First-principles data

PBE predicts that ordered Sn₀.₂₅Ge₀.₂₅Si₀.₅O₂ (C2, #5) (uniaxial [100] strain of -1%) has a calculated smallest direct gap of 3.326 eV. rev-vdW-DF2 gives ordered WS₀.₅Se₁.₅ (Pmn2₁, #31) (shear strain of +3.6% between the [100] and [010] directions) a calculated smallest direct gap of 1.141 eV. PBE0@PBE gives wurtzite ClLi a calculated smallest direct gap of 7.959 eV. Measurements on ClLi (rock-salt, Fm-3m) find a band gap of 9.5 eV (approximate). GW (G0W0@PBE) predicts that ordered Sc₀.₇₅Ga₀.₂₅N (Pmmm, #47) has a calculated smallest direct gap of 1.235 eV.